Crystal  Case  Functional  Remark  Quadrupole coupling C_Q of ⁷¹Ga [MHz]
amorphous ternary oxide containing gallium and zinc in a mole ratio of 1 to 5  Ga atom (bonded to 4 O; to 5 O without the defect; 3.08 Å from the defect) at an O vacancy holding one H (charge -1; as H on metal; the missing O was bonded to 1 Ga and 3 Zn; nearest metals Ga at 1.6 Å, Zn at 1.8 Å, Zn at 2.1 Å, Zn at 2.7 Å and Ga at 3.2 Å)  LAK on r²SCAN geometries  such values missed their lab check; a learned potential made the glass; metals trap two of the electrons, and in HSE06 such forms are almost never as stable as charge +1  -17.1